Calculated properties

[r2SCAN] 4H-SiC, O-B pair (OC–BSi), 4H polytype, charge +1, Cs symmetry: interatomic distance d_B–C from the defect B, averaged over 3 adjacent C atoms = 1.636 Å, interatomic distance d_O–Si from the defect O, averaged over 3 adjacent Si atoms = 1.850 Å, net integrated spin magnetization = 0 Bohr magnetons